With HISS, we obtain for Ca2AgSn (P4/mmm, no. 123) a density of states within about 0.2 eV of the Fermi level of 0.357 states/eV per atom.
Calculations on CdZn4Te5 (R3m, no. 160) with r²SCAN+D4 (remark: doubtful: it includes the strain energy of another functional's geometry) yield a formation energy of -0.53 eV per atom.